First-principles data

ωB97M-V//ωB97X-D3(BJ) predicts that the gas-phase unimolecular decomposition of the SnCl₂(NH₃) cation to the SnCl₂ cation and neutral NH₃ (remark: not checked against measurements) has an energy of dissociation at 0 K of 2.10 eV. scalar-relativistic r²SCAN gives an isolated neutral Mg–Te atom pair (lowest electronic state found) an energy difference ΔE between the second-lowest and lowest electronic configurations found at a separation of 0.25 Å of 0.65 eV, an energy difference ΔE between the second-lowest and lowest electronic configurations found at a separation of 0.45 Å of 0.02 eV, an energy difference ΔE between the second-lowest and lowest electronic configurations found at a separation of 0.5 Å of 0.49 eV, an energy difference ΔE between the second-lowest and lowest electronic configurations found at a separation of 0.6 Å of 0.07 eV, an energy difference ΔE between the second-lowest and lowest electronic configurations found at a separation of 2.2 Å of 0.95 eV and an energy difference ΔE between the second-lowest and lowest electronic configurations found at a separation of 2.4 Å of 0.46 eV. RPBE predicts that an O vacancy near the interface of SiO2 on the polar faces of GaN (0.7 Å into the amorphous SiO2 from interface 1, the Ga face, (0001), of GaN against SiO2, total charge 0, reaction: the O vacancy + H2 → 2 H on its cations) (remark: one path at one site in one model; not checked against measurements) has a forward reaction barrier of 0.34 eV, a backward barrier of 1.46 eV and an energy of the final state relative to the initial state of -1.12 eV. transition-state theory on rev-vdW-DF2//r²SCAN+rVV10 gives the reaction SiH3(NiPr2) → C6H16NSi* + H* (by C-H scission; SiH3(NiPr2) = (diisopropylamino)silane) at a full inhibitor layer of butanethiol (bound by BuSH → C4H9S* + ½ H2; 6.1 per nm²) on bare Cu(111) (1.48 nm² cell, gas at 10 Pa) (remark: not checked against measurements; a surface atom is drawn up, over an unknown barrier; from a constrained structure, not a true saddle; the final products' energy is unknown; with estimated vibrations) a log10 of the site-normalised net rate (s⁻¹) at 150 °C, parallel reactions not considered of -55.5, a log10 of the site-normalised net rate (s⁻¹) at 250 °C, parallel reactions not considered of -45.2 and a log10 of the site-normalised net rate (s⁻¹) at 350 °C, parallel reactions not considered of -38.1. r²SCAN+rVV10//rev-vdW-DF2 predicts that MoO₂(C₂H₅)Br* dissociation into MoO₂Br* and C₂H₅* on Mo(110) (remark: this method puts whole depositions too far uphill) has a ΔE_rxn (species adsorbed separately) of -0.24 eV. PBEsol (partly with r²SCAN force constants) + T-matrix and Boltzmann transport gives a Ti-for-Al substitution in B3 aluminum monophosphide (charge +1, no free-carrier scattering, 1e20 defects/cm³) (remark: the same calculation in r2SCAN missed its lab check on dopants that give free carriers; the defect's scattering is probably a little low) a 300 K lattice thermal conductivity with phonon MFPs boundary-limited to 20 nm of 9.35 W m-1 K-1, a 300 K lattice thermal conductivity with phonon MFPs boundary-limited to 100 nm of 18.4 W m-1 K-1 and a 300 K lattice thermal conductivity with phonon MFPs boundary-limited to 1000 nm of 32.0 W m-1 K-1. r²SCAN + Boltzmann transport with a constant mean free path gives NbVP (space group Pnma) (r2SCAN structure, axes b < a < c) (remark: this method missed its lab check) an apparent carrier concentration from the magnitude of the mean Hall coefficient at 295 K of 3.79 ×10²² cm⁻³ and a μH/λ at 295 K (mean free path λ in nm) of 1.42 cm2/V·s. r²SCAN+rVV10 gives La/Nb co-substituted Pca2₁ HfO₂ (La on 12.5% of cation sites, Nb on 12.5% of cation sites) (stress-free, one quasi-random Hf24La4Nb4O64 cell) a mean Bader charge on La atoms of 2.14 e, a mean Bader charge on Hf atoms of 2.73 e, a mean Bader charge on Nb atoms of 2.86 e and a mean Bader charge on O atoms of -1.34 e. PBEsol predicts that the Σ75 (7-51)[11-2] symmetric tilt grain boundary in bcc W (remark: not checked against measurements) has a W_sep of 5.14 J m-2. transition-state theory on HSE06-D3(BJ)//r²SCAN+rVV10 predicts that the reaction HfI4 → HfI3* + I* on amorphous Al2O3 with 7.2 OH per nm² (1.11 nm² cell, gas at 10 Pa) (remark: r2SCAN+rVV10 missed its lab check on sticking probabilities; includes a surface proton's move; one patch of a glass that a learned potential made; other bonds change too; the slab has a lower form) has a log10 of the rate constant from the adsorbed state in s⁻¹ at 250 °C of 9.9. DD-PBE0 on HSE06 geometries predicts that a Se-vacancy complex (V_Si–Se_Si) in diamond cubic elemental silicon (space group Fd3̄m, no. 227) (charge -1, spin 1/2, about Cs symmetry, nucleus: Si with 3 Si at 2.36 to 2.43 Å, with the most spin, mean of 2 alike) (remark: sensitive to the k-mesh; the isotropic part lacks core polarization) has a ²⁹Si Fermi contact term of -447 MHz and an anisotropic part b of the silicon-29 hyperfine interaction (where A∥ = a + 2b) of -18.7 MHz. ωB97M-V/C-PCM//B3LYP-D4 predicts that the aqueous cleavage of the Si-O bond of Si(C(CH3)3)(OH)2-OSiH3 (a cluster model of a low-k film or a silane's monolayer) by F⁻ (3 further explicit waters, etchant at 1 mol/L, associative path) (remark: this method missed its lab check; the change with temperature is unreliable) has a log₁₀(k_TST/s⁻¹) per bond (80 °C, [etchant] = 1 M) of -0.9. HSE06 on r²SCAN geometries predicts that an O atom (bonded to 2 Ga and 2 Zn; 3.26 Å from the defect) at interstitial H (charge +1; as a hydroxyl; nearest metals Ga at 2.2 Å, Ga at 2.3 Å, Ga at 2.6 Å, Ga at 2.8 Å and Ga at 3.4 Å) in non-crystalline Ga-Zn oxide of metal composition Ga:Zn = 2:1 (remark: such values missed their lab check; a learned potential made the glass) has a ¹⁷O C_Q of 3.03 MHz. r²SCAN+rVV10 predicts that one Fe atom on free-standing monolayer h-BN with an isolated B vacancy, rim-substituted by 3 O atoms (at the transition state for passing through) has an out-of-plane distance from the center plane of the sheet of 0.00 Å, a Fe Bader charge of 0.64 e, an atomic moment of iron by Hirshfeld analysis of 2.11 μB, a M_tot of 2 μB, a r_min(Fe–O) of 1.87 Å and a r_min(Fe–B) of 2.05 Å. r²SCAN + harmonic transition-state theory gives an O vacancy near the SiO₂/4H-SiC interface on the polar basal-plane faces (5.2 Å into the amorphous SiO2 from interface 1, the Si face, (0001), of 4H-SiC against SiO2, total charge 0, reaction: Si-Si + H2 → Si-H + H-Si) (remark: one path at one site in one model; only H's modes are counted; no tunnelling; not checked against measurements) a forward H/D kinetic isotope effect at 125 °C of 1.7, a forward H/D kinetic isotope effect at 400 °C of 1.9, a hydrogen/deuterium rate ratio of the back reaction at 125 °C of 2.6 and a hydrogen/deuterium rate ratio of the back reaction at 400 °C of 1.9. ωB97M-V/SMD//B3LYP-D4 predicts that the aqueous oxidation of the Ge-H bond of GeH(GeH3)F-H (a cluster model of germanium) by HO2⁻ (3 further explicit waters, etchant at 1 mol/L, multistep oxidation) (remark: this method missed its lab check; probably too high, as this functional overestimates saddles with a long O-O bond) has a Gibbs free energy change from the free reactants to the second transition state (H–O bond forms as the Ge–H and O–O bonds break) at 25 °C of 108.3 kJ mol⁻¹.